An O atom (bonded to 2 In and 2 Zn; 2.77 Å from the defect) at interstitial H (charge -1; as H on metal; nearest metals In at 1.8 Å, Zn at 2.3 Å, In at 2.8 Å, Zn at 3.0 Å and Zn at 3.1 Å) in amorphous In-Ga-Zn oxide (In:Ga:Zn = 4:2:3) was studied in DFT (r2SCAN) (remark: not checked against measurements; a learned potential made the glass; usually not the lowest form at this charge; without the cell's charged background, about 0.2 eV higher per unit of positive charge; with the core hole its sign may differ), where its ΔE_B(O 1s, initial state) with respect to the pristine-film O average equals -0.74 eV and its initial-state oxygen 1s core-electron binding energy minus that of the same atom without the defect equals -0.40 eV.